Q: What does r2SCAN give for an In atom (neighbours O at 2.03, 2.10, 2.12, 2.17 and 2.24 Å; nearest metal Ga at 2.96 Å; 4.79 Å from the defect) at an O vacancy (charge +1; the missing O was bonded to 1 In, 1 Ga and 2 Zn; nearest metals Ga at 1.8 Å, Zn at 2.1 Å, Zn at 2.1 Å, In at 2.7 Å and In at 3.2 Å) in InGaZnO4 in the amorphous state (remark: a learned potential made the glass; this form is never the stable one in HSE06)?
A: The s-orbital spin population in the atom's PAW sphere is 0.002 electrons, the p-electron spin moment of the atom within its PAW sphere is 0.001 electrons and the local d spin magnetization in the PAW sphere is 0.000 electrons.